BiSbS2Br2 (P-1) by r2SCAN+D3(BJ) => volume 28 Å³ per atom
ordered Sc0.5Ga0.25Al0.25N (P2/m), +1% uniaxial strain parallel to [100] by r²SCAN => calculated band gap 1.5 eV